KNaBa2(BO3)2 (space group C2/m) / r²SCAN / electric field gradient V_zz at B 2.62 ×10²¹ V/m² / EFG asymmetry (B) 0.05 / magnitude of the B quadrupole coupling constant 2.57 MHz / highest zero-field quadrupole resonance frequency of the B nuclei 1.29 MHz
TlFeCr2O8 (space group C2/m) / r2SCAN+U / hole mass 2° off the ab-plane normal 1.7 m_e / hole eff. mass (b direction) 5.8 m_e / effective mass of holes at 2° to the a-axis 16 m_e